Calculations on Ag2 Mg1 Se3 Si1 Te1 (space group Cm, no. 8) with DFT-LDA (remark: doubtful: it includes the strain energy of another functional's geometry) yield an energy of formation of -0.4 eV/atom.
Calculations on As2 Cr1 (space group Cmc21, no. 36) with rSCAN (remark: doubtful: it includes the strain energy of another functional's geometry) yield an energy relative to the C2/m structure of 29.71 meV/atom.
With N12, we obtain for As2 Ba2 Mn1 O2 Zn2 (space group I4/mmm, no. 139) (↑↓↑↓ spin stacking of (001) planes) a net moment of 0.0 μB/atom.
Calculations on Ga1 Hf2 Mn3 (space group R-3m, no. 166) (under an applied pressure of 5 GPa) with TM yield a volume of 14 Å³/atom.
Calculations on Ge3ZrO8 (space group P-42m) with GW (G₀W₀@HSE06) yield a theoretical band gap of 4.2 eV.
Calculations on Al1 Cu3 Ga1 Hf2 Ni1 (space group P3m1, no. 156) (+2.25% biaxial strain in (0001), no Poisson relaxation) with DFT (PBEsol) yield a theoretical band gap of 0.0 eV.
Calculations on Ag1 Ba1 Bi1 Sr1 (space group F-43m, no. 216) (+2% biaxial strain in (111), no Poisson relaxation) with HSE06 hybrid DFT yield a theoretical band gap of 0.2 eV.
With HSE06+BSE, we obtain for ScGaNb2O8 (space group P-1) (+4.5% biaxial strain in the (010) plane) a binding energy of the lowest direct exciton of 0.449 eV and a refractive index at 589 nm with excitons of 2.377.
Calculations on Nb3 O8 Ti1 (space group P-3m1, no. 164) with rev-vdW-DF2 yield a reflectance at 589 nm of 6.709 %, a refractive index at 589 nm of 1.699, an extinction coefficient at 589 nm of 0.021, a refractive index at 193 nm of 2.424 and an extinction coefficient at 193 nm of 1.217.
With PBEsol+U+D3(BJ), we obtain for La1 N1 Sc2 Zn1 (space group P4/mmm, no. 123) a bulk modulus of 97 GPa.
Calculations on Pd2Ni2In2BiSb (space group Pm) with PET-OMat-S (machine-learned potential) yield an energy of formation of -0.2 eV/atom.
With HSEsol, we obtain for Ag1 F1 Ra1 S1 (space group P4/nmm, no. 129) (uniaxial [001] strain of +1.5%) a theoretical band gap of 2.1 eV.